m-HfO2(-111), clean surface, reaction Hf(OiPr)2* + iPrOH(g) → Hf(OiPr)3* + H* (on O) at a top Hf atom (originally bonded to 6 O), cell area 1.31 nm² by r2SCAN+rVV10 (remark: not checked against measurements; a state may be metastable; crowded by its periodic images) => energy of reaction for ligand uptake -0.57 eV
amorphous Al2O3 with 7.2 F/nm², reaction Al(C2H5)2* + F* + C2H6(g) → Al(C2H5)3* + HF(g) at a top Al atom (originally bonded to 2 O and 2 F), cell area 1.11 nm² by ωB97M-V//r2SCAN+rVV10 (remark: not checked against measurements; a state may be metastable; one patch of a glass that a learned potential made; the surface is metastable, as it has a lower form) => energy of reaction for ligand uptake 3.40 eV
5-fold site of α-AlF3(01-12), reaction Al* + THF(g) → Al(THF)* at a top Al atom (originally bonded to 5 F), cell area 1.92 nm² by r2SCAN+rVV10 (remark: not checked against measurements) => energy of reaction for ligand uptake -2.10 eV